Q: What does HSE give for Pd8Ga2Bi (C2/m) (on the lattice of Pd8Si2Bi)?
A: The theoretical bandgap energy is 0.00 eV.

Q: What does HSE give for monoclinic Co₈AgNiPt₂ (P2/m) (+2% uniaxial strain along [010])?
A: The theoretical bandgap energy is 0.00 eV.